DFT results

Pt-site Ta (TaPt) in Pt<sub>2</sub>B (P6<sub>3</sub>/mmc) (substituted fraction x = 1/16) was studied in DFT-LDA (remark: doubtful: it includes the strain energy of another functional's geometry), where its substitutional energy equals -0.28 eV.
the (10-10) Ni<sub>2</sub>Si surface (P-62m) (11.1-Å-thick slab) was studied in HSE, where its E<sub>vac</sub> − E<sub>F</sub> equals 4.94 eV. Experiment gives Ni2Si (Pnma) a work function of 4.94 eV.
Within r²SCAN, Ir<sub>14</sub>PtAl<sub>3</sub> (Pm) (closely spaced dopants) is found to have a shortest Pt–Pt distance of 2.726 Å.
Neutral C in an interstitial position (C<sub>i</sub>) in Nb<sub>2</sub>VSi<sub>2</sub> (P4/mbm) (30-atom simulation cell) was studied in r²SCAN, where its maximum change in position of a host atom equals 0.126 Å.
Within HISS, W<sub>2</sub>Ir<sub>3</sub>Co<sub>3</sub> (Amm2) (remark: doubtful: the cell isn't fully relaxed) is found to have a density of states within about 0.4 eV of the Fermi energy of 0.274 states/eV per atom, a spin polarization near E<sub>F</sub> of 34.52 % and a maximum atom-resolved spin moment of 2.131 μ_B.
Rb<sub>2</sub>Sb<sub>2</sub>Al<sub>2</sub>O<sub>7</sub> (P-3m1) was studied in HSEsol, where its theoretical min. direct gap equals 4.716 eV.
Within GGA-PBEsol, HfZr<sub>2</sub>Fe<sub>2</sub>Co<sub>7</sub> (C2) is found to have a net magnetization of 0.68 μ_B/atom.
Within r²SCAN, Al-site Zn (ZnAl) in ordered ZrIn<sub>0.5</sub>Al<sub>0.5</sub> (P4/mmm) (substituted fraction x = 1/8) is found to have a substitutional energy of 0.51 eV.